DFT results

wurtzite AlN [P63mc], Be on Al's site next to Ge on Al's site, charge +1, spin 1/2, about C1 symmetry, nucleus: N with 4 Al at 1.89 to 1.90 Å, 2.89 Å from the atom with the most spin | HSE | a_iso(¹⁴N) 3.50 MHz | ¹⁴N anisotropic hyperfine constant b (A∥ = a + 2b) 2.58 MHz | ¹⁴N NQCC 0.22 MHz | ηQ 0.46 | spin density integrated over the atom's Voronoi cell 0.044 electrons | s contribution to the site's PAW-sphere spin magnetisation 0.002 electrons